Compound & Symmetry & Case & Theory & Result \\
\hline
Ni5Cu3In4 & P3m1 & uniaxial strain ∥ [0001]: -1% & PBEsol & density of states within about 0.4 eV of the Fermi level 0.538 states/eV per atom; energy relative to the unstrained cell 0.950 meV/atom; uniaxial stress, positive in tension -2.143 GPa \\
ordered TiSi0.625Ge0.375 & Cm & pressurized to 4 GPa & revTPSS & density of states within about 0.4 eV of the Fermi level 0.537 states/eV per atom \\
Ti2Rh5Cu2Al5 & P4mm & - & rev-vdW-DF2 & density of states within about 0.4 eV of the Fermi level 0.503 states/eV per atom \\
Cd3PSb & Cmme & - & PBE & density of states within about 0.4 eV of the Fermi level 0.298 states/eV per atom \\